Formula & Space group & experimental value & Functional & Remark & Result \\
\hline
rhombohedral Sc2SbTe & No. 166 & - & r²SCAN+rVV10 & - & modulus of rigidity 42 GPa; modulus of elasticity 104 GPa \\
trigonal CaSc4B4ON2 & No. 156 & - & r²SCAN & - & r2SCAN resistivity of a square wire of width 8 nm at room temperature, including any spin-orbit correction 29.6 μΩ·cm; Drude momentum relaxation time of electrons at room temperature in r2SCAN, with any spin-orbit coupling correction included 22.8 fs; phonon-limited resistivity at 77 K from the Ziman formula (r2SCAN, including any spin-orbit correction) 0.67 μΩ·cm; unscreened plasma frequency (r2SCAN, spin-orbit corrected where applicable) 3.00 eV; phonon-limited TCR at room temperature (r2SCAN, including any SOC correction) 0.540 % per K; resistivity anisotropy ρ_max/ρ_min 475.57 \\
MgZr4N6 & C2/c & - & r²SCAN & - & mass density 5.57 g cm⁻³; ΔE vs. competing phases 46 meV per atom; E_coh 6.53 eV per atom \\
cubic Ba2CuBi & No. 225 & - & HSE & - & calculated VBM–CBM gap 0.43 eV \\
monoclinic NaGa3Se5 & No. 14 & - & an independent-particle absorption spectrum (r²SCAN+rVV10, shifted to HSE06's gap) & - & IPA birefringence Δn(0) in the static limit 0.094; polarization anisotropy of the absorption onset 0.33 eV; long-wavelength refractive index (IPA) 2.33; high-frequency dielectric constant ε_∞ in the independent-particle approximation 5.43; calculated absorption onset relative to the band gap 0.56 eV \\
trigonal Li2InO & No. 164 & - & r²SCAN & - & net magnetization 0.00 Bohr magnetons per atom \\
tetragonal Co4Pt5 & No. 139 & - & r²SCAN & - & net magnetization 1.12 Bohr magnetons per atom \\
chalcopyrite-type zinc silicon diphosphide & - & band gap = 2.2 eV (approximate value) & HSE & - & calculated VBM–CBM gap 1.98 eV \\
rhombohedral TiNb3O6 & No. 148 & - & HSE & without LO-TO splitting & maximum zone-center phonon frequency (no LO-TO splitting) 767 1/cm \\
NaBaMgGeN3 & C2/m & - & r²SCAN & - & mass density 4.82 g cm⁻³; ΔE vs. competing phases 14 meV per atom; E_coh 3.92 eV per atom \\
trigonal La3AuIn2 & No. 164 & - & r²SCAN & - & net magnetization 0.00 Bohr magnetons per atom \\
rhombohedral MnSn2Sb3Te2 & No. 166 & - & r²SCAN & - & second-highest principal plasma energy divided by the highest 1; solar absorption efficiency of a flat surface 27 %; T_vis (daylight, 10 nm thick film) 10 %; plasmonic FOM (−Re ε/Im ε) at 633 nm 0.55; R(633 nm) 75 %; polarization-dependent reflectance difference (633 nm) 5 points \\